{"formula": "WSe₃", "sg": "P4̄2₁m", "xc": "PBE+D3(BJ)", "average DOS within approximately ±0.4 eV of the Fermi level [states/eV per atom]": 0.607, "energy per atom referenced to the P4/ncc structure [meV atom⁻¹]": 312.5}